First-principles data

At the HSE06 on r2SCAN+rVV10 geometries level, wurtzite AlN co-doped with Ca (16.7% of cation sites) and V (8.33% of cation sites) (stress-free, one quasi-random Al36Ca8V4N48 cell) (remark: this method missed its lab check) shows a theoretical bandgap energy (counting any defect levels) of 1.71 eV.
According to rev-vdW-DF2, MoI adsorbed on Mo(110) with an O precoverage of 6.2 nm⁻² (1.12 nm² cell) has a minimum Mo-Mo bond length between adsorbate and surface of 2.37 Å, a nearest surface Mo distance from adsorbate I of 2.96 Å and an adsorbate Mo–I bond length of 2.93 Å.
At the r2SCAN+rVV10 level, SiCl4 adsorbed on bare Si(111), with adatoms and rest atoms (2×2) (coverage 0.65 per nm², reacted: split into SiCl3 (on Si) and Cl (on Si), 1 Si-Cl bond opened) (remark: this method missed its lab check; other products may be lower) shows a reactive adsorption energy from the gas (negative if exothermic) of -2.34 eV.
According to ωB97M-V//ωB97X-D3(BJ), gaseous (CH3)2CHNCHNC(CH3)2 (remark: not checked against measurements; the ion is at best metastable) has an EA_adiab of -0.13 eV.
At the r2SCAN+rVV10 level, O vacancy in the vicinity of the a-In3GaZn2O8/a-Al2O3 interface (6.7 Å into the amorphous In3GaZn2O8 from interface 2, total charge 0, reaction: the O vacancy + H2 → 2 H on its cations) (remark: one path at one site in one model; an end point may not be fully relaxed; more than one step, with one saddle converged; not checked against measurements) shows a reverse energy barrier of 0.73 eV.
At the HSE06 level, WY3B7 [Cmcm] (r2SCAN structure, axes a < c < b) shows a mean Fermi velocity v_F of 3.92 ×10⁵ m/s.
At the r²SCAN level, vacancy-compensated Tm-doped ZrO2 (monoclinic, P21/c) with 18.8% Tm on cation sites and 4.69% vacancies on O sites (stress-free, one quasi-random Zr26Tm6O61 cell) (remark: not checked against measurements; the monoclinic phase is strongly distorted) shows a short lattice constant of the pseudocubic cell of 5.211 Å, an intermediate-length cell edge in the pseudocubic setting of 5.214 Å and a pseudocubic long-axis length of 5.348 Å.
According to r2SCAN on r2SCAN+rVV10 geometries, a Cl atom (bonded to Ta of the surface) of reacted SiMe3Cl (split into C3H9Si (on Ta) and Cl (on Ta)) on TaN(100) (cubic, clean, distorted) (coverage 0.65 per nm²) (remark: the thin slab distorts; the surface is metastable, as it has a lower form; other products may be lower) has a Bader charge on Cl in the ground state of -0.67 e, a Cl Bader charge (core-hole state, incl. hole charge) of -0.01 e and an adsorbate Bader electron gain in the core-hole state (overstates charge transfer) of 0.41.